Simulation summary

Task: estimate the HSE06 result for GeSiAs2 in Pm (carriers: electrons).
Answer: electron mass in HSE06, in the lightest direction 0.11 mₑ, assured density-of-states mass of the electrons in HSE06 1.35 mₑ, complexity factor of the electrons in HSE06 7.9, assured complexity factor of the electrons in HSE06 7.9, least vertical distance from the electrons' band to the next, near its edge, in HSE06 0.37 eV and least vertical distance from the electrons' band to the next, near its edge, in HSE06, up to 5 eV 0.37 eV